{"compound": "S4Sn3Te4V", "space_group": "P3m1", "system": "arsenic on the sulfur site (As_S) (site 4 of 4), 1 out of 12", "method": "BEEF-vdW", "remark": "doubtful: the cells may differ in a second way, such as a distortion that only some of them made, so their differences needn't come from the stated change", "mean density of states in a window of roughly ±0.4 eV centred on EF [states/eV per atom]": 0.545, "DOS spin polarization near EF [%]": 24.13, "total spin magnetic moment of the cell [μ_B]": 3.638, "largest on-site spin moment [μ_B]": 1.470}
{"compound": "Au14MgMn", "space_group": "P4/mmm", "system": "neutral gold vacancy defect (Vac_Au) (site 2 of 5), periodic cell with 32 atoms", "method": "PBEsol+DMFT", "maximum PM-phase persistent d-shell moment [μ_B]": 3.955, "largest instantaneous d-electron local moment [μ_B]": 4.027}